r2SCAN with spin-orbit coupling run on Ge1 In2 Se1 (I4̄2d) finished: inversion energy by r2SCAN (negative if inverted) = 0.29 eV
r2SCAN with spin-orbit coupling run on ordered HgTe₀.₈₇₅Se₀.₁₂₅ (F4̄3m) finished: inversion energy by r2SCAN (negative if inverted) = -0.81 eV
r2SCAN with spin-orbit coupling run on ordered Bi₂Te₁.₅S₁.₅ (R3̄m) finished: inversion energy by r2SCAN (negative if inverted) = 0.06 eV
r2SCAN with spin-orbit coupling run on As1 Bi3 Te3 (P2₁/m) finished: inversion energy by r2SCAN (negative if inverted) = 0.26 eV
r2SCAN with spin-orbit coupling run on Ag3BiTe3 (R-3) finished: inversion energy by r2SCAN (negative if inverted) = 0.85 eV
r2SCAN with spin-orbit coupling run on Sn2Sb2Te5 (P-3m1) finished: inversion energy by r2SCAN (negative if inverted) = -0.32 eV
r2SCAN with spin-orbit coupling run on ordered Hg₀.₄Cd₀.₄Zn₀.₂Se (I4̄m2) finished: inversion energy by r2SCAN (negative if inverted) = 0.31 eV
r2SCAN with spin-orbit coupling run on ordered CdTe₀.₂Se₀.₈ (I4̄) finished: inversion energy by r2SCAN (negative if inverted) = 0.93 eV
r2SCAN with spin-orbit coupling run on Bi4SnTe7 (P-3m1) finished: inversion energy by r2SCAN (negative if inverted) = -0.24 eV
r2SCAN with spin-orbit coupling run on Cd2 O1 Te1 (I4̄2d) finished: inversion energy by r2SCAN (negative if inverted) = 0.12 eV